Calculated properties

Calculations on TiIrCu (#63) (in the TiCoCu lattice) with r2SCAN yield a lowest Γ-point phonon frequency excluding acoustic modes (imaginary reported as negative) of 62.55 cm⁻¹.
With LDA, we obtain for BiS2 (#2) a V/N of 25.9 Å^3/atom.